DFT (PBEsol) predicts that Pd9Ni2MgTe2 (P4mm, tetragonal) has a formation enthalpy of -0.2 eV/atom.
r2SCAN meta-GGA gives CoMnB (Ima2, orthorhombic) a formation enthalpy of -0.3 eV/atom.
r2SCAN meta-GGA predicts that Pd4Hf3P4 (Pm, monoclinic) has a formation enthalpy of -1.0 eV/atom.
r2SCAN+rVV10 predicts that SiB2O5 (I4_1/a, tetragonal) has a formation enthalpy of -2.7 eV/atom.
r2SCAN meta-GGA gives PbTl5Si3 (Cmce, orthorhombic) a formation enthalpy of 0.0 eV/atom.
r2SCAN meta-GGA gives Zr3Nd2N3 (C2/m, monoclinic) a formation enthalpy of -1.4 eV/atom.
r2SCAN meta-GGA gives TiMn3N3 (P4/nmm, tetragonal) a formation enthalpy of -1.0 eV/atom.
r2SCAN meta-GGA predicts that RuCaBa2Sb3 (P2_1/m, monoclinic) has a formation enthalpy of -0.9 eV/atom.
r2SCAN+rVV10 gives FeBSe3 (C2/m, monoclinic) a formation enthalpy of -0.2 eV/atom.
r2SCAN+rVV10 gives TiGa2MgO6 (Pna2_1, orthorhombic) a formation enthalpy of -2.7 eV/atom.
r2SCAN+rVV10 predicts that Sn2InCuSiN4 (P-1, triclinic) has a formation enthalpy of -0.3 eV/atom.
r2SCAN+U predicts that Fe2O5P (C2/c, monoclinic) has a formation enthalpy of -2.1 eV/atom.